With PBEsol on HSE06 geometries, we obtain for Pt_Ga in beta-Ga2O3 (C2/m) (charge 0, spin 1/2, on the Ga site with 6 O at a mean 2.00 Å, about C1 symmetry, nucleus: Ga with 6 O at 1.89 to 2.11 Å, 3.1 Å from the atom with the most spin) a C_Q(⁶⁹Ga) of -10.4 MHz and an atomic spin population (Voronoi partitioning) of 0.001 electrons. Calculations on S_N–V_Ga in wurtzite GaN (P63mc) (charge -1, spin 1/2, about C1 symmetry, nucleus: Ga with 3 N at 1.92 to 1.94 Å and 1 S at 2.27 Å, 5.27 Å from the atom with the most spin) with HSE06 hybrid DFT yield a C_Q(⁶⁹Ga) of 23.8 MHz, a quadrupolar asymmetry parameter η_Q of 0.32, an atomic spin population (Voronoi partitioning) of 0.006 electrons, a site-projected net spin of s character (PAW sphere) of 0.001 electrons, an integrated p spin density inside the atomic PAW sphere of 0.004 electrons and a d-orbital spin population in the atom's PAW sphere of 0.001 electrons.